Simulation summary

Within r2SCAN-L, ruthenia (P4_2/mnm) (+3% biaxial strain in the (110) plane, other dimensions held) is found to have an electronic DOS in a window of about ±0.2 eV centered on the Fermi energy of 0.593 states/eV per atom.
Within DFT-LDA, Al4NPAs2 (P-42m) (-2% biaxial strain in the (001) plane) is found to have an electronic DOS in a window of about ±0.2 eV centered on the Fermi energy of 0.052 states/eV per atom.
HfTaB4 (Immm) was studied in BEEF-vdW, where its electronic DOS in a window of about ±0.2 eV centered on the Fermi energy equals 0.237 states/eV per atom.
Within r2SCAN meta-GGA, MoNiAs (P-62m) (remark: doubtful: the average over energy may be far from the value at the Fermi level itself, and can even change the other way) is found to have an electronic DOS in a window of about ±0.2 eV centered on the Fermi energy of 0.778 states/eV per atom.
Within HSEsol+SOC, NiAuIn4 (P4/mmm) is found to have an electronic DOS in a window of about ±0.2 eV centered on the Fermi energy of 0.294 states/eV per atom.
La2Al3Sn (Pmm2) was studied in HSE06 hybrid DFT, where its electronic DOS in a window of about ±0.2 eV centered on the Fermi energy equals 0.332 states/eV per atom.
ScPd2Al3 (P6/mmm) was studied in DFT (PBEsol), where its electronic DOS in a window of about ±0.2 eV centered on the Fermi energy equals 0.431 states/eV per atom, its arithmetic mean of the Voigt and Reuss shear moduli equals 71.42 GPa, its VRH Young's modulus equals 180.5 GPa, its single-crystal elastic constant C11 equals 202.8 GPa, its single-crystal elastic constant C12 equals 74.48 GPa and its single-crystal elastic constant C13 equals 79.93 GPa.
Within DFT (PBEsol), Sn2PbSi (I-42d) is found to have an electronic DOS in a window of about ±0.2 eV centered on the Fermi energy of 0.080 states/eV per atom.
Within DFT-LDA, HfZr2Ru3 (P4/mmm) is found to have an electronic DOS in a window of about ±0.2 eV centered on the Fermi energy of 0.302 states/eV per atom.
Within HSE06 hybrid DFT, Sc6O (P-31m) (-3% uniaxial strain along [0001]) is found to have an electronic DOS in a window of about ±0.2 eV centered on the Fermi energy of 1.057 states/eV per atom, a strain energy of 8.126 meV per atom and an applied uniaxial stress (σ > 0 for tension) of -3.923 GPa.
Within DFT (PBEsol), Ga2Al2PBi3 (R3m) (on the lattice of Ga2Al2PSb3) is found to have an electronic DOS in a window of about ±0.2 eV centered on the Fermi energy of 0.086 states/eV per atom.
Within r2SCAN meta-GGA, WCu4 (I4/mmm) (remark: doubtful) is found to have an electronic DOS in a window of about ±0.2 eV centered on the Fermi energy of 0.438 states/eV per atom.